[EAM (force field)] Co3Fe4Pd [P4/mmm] (remark: doubtful: it relaxed to a cell whose proportions differ from the given one's by over 8%; without LO-TO splitting): highest Γ-point phonon frequency = 312 1/cm
[rigid-ion Morse (force field)] SnSi3O8 [P2/m], -1.6% biaxial strain in the (001) plane: cell volume per atom = 9 A^3/atom
[PBE] ordered Sc0.5Ga0.5N [R-3m], constrained to the ScInN2 lattice: calculated band-gap energy = 1.4 eV
[PBE] EuO6Ta2 [P4/mmm], -1.6% (001) biaxial strain: net magnetic moment μ = 0.8 μB/atom
[PBEsol] Mg3InAlO6 [R3m]: cell volume per atom = 11 A^3/atom
[r²SCAN] CrMo2N4Ta [P3m1], at 6 gigapascals (remark: doubtful): density of states within about 0.2 eV of the Fermi energy = 0.387 states/eV per atom
[rev-vdW-DF2] C5Ta3W2 [C2/m]: density of states within about 0.2 eV of the Fermi energy = 0.361 states/eV per atom
[LDA] rock-salt vanadium nitride [Fm-3m]: density of states within about 0.2 eV of the Fermi energy = 0.788 states/eV per atom, average band velocity magnitude at EF = 4.727 10⁵ m/s